| formula | space group | system | functional | result |
|---|---|---|---|---|
| tetragonal Ru-In compound RuIn2 | P4/mmm, tetragonal | - | r2SCAN | a 4.555 Å; c-axis length 3.044 Å; theoretical density 8.693 g/cc; mean nearest-neighbour (NN) spacing 2.739 Å |
| trigonal In2Al2NSb3 | P3m1, trigonal | - | r2SCAN | a 4.222 Å; c-axis length 14.04 Å; theoretical density 5.079 g/cc; mean nearest-neighbour (NN) spacing 2.487 Å |
| Sc2GaAlN4 | I-4 | +1.6% biaxial strain in the (001) plane | r2SCAN | a 4.774 Å; c-axis length 8.918 Å; theoretical density 3.965 g/cc; mean nearest-neighbour (NN) spacing 1.968 Å; d_min(Ga–first shell) 1.981 Å; distance from Ga to its farthest first-shell neighbor 1.981 Å |
| tetragonal beryllium zinc cadmium selenide (BeZn2CdSe4) | P-42m, tetragonal | - | r2SCAN | a 5.687 Å; c-axis length 5.597 Å; theoretical density 5.211 g/cc; mean nearest-neighbour (NN) spacing 2.368 Å |